First-principles data

Within DFT (r2SCAN), InAlBSb$_3$ (space group Cm) is found to have a crystal density of 5.327 g cm⁻³, a mean nearest-neighbour distance of 2.454 angstrom, a unit-cell parameter a of 14.06 angstrom, a b lattice parameter of 4.180 angstrom, a c-axis length of 6.091 angstrom and a conventional unit cell angle β of 115.6 degrees.
tungsten trisulfide (space group P2$_1$/c) was studied in DFT (PBEsol), where its crystal density equals 4.819 g cm⁻³, its mean nearest-neighbour distance equals 2.196 angstrom, its unit-cell parameter a equals 8.187 angstrom, its b lattice parameter equals 8.187 angstrom, its c-axis length equals 14.12 angstrom and its conventional unit cell angle β equals 125.4 degrees.